Simulation summary

## CsVOBr3Cl (P1)
r2SCAN meta-GGA results
nearest-neighbor distance averaged over Br atoms: 2.445 Å

## triclinic Rb2ScInI2Br4 (P-1)
r2SCAN meta-GGA results
nearest-neighbor distance averaged over Br atoms: 2.646 Å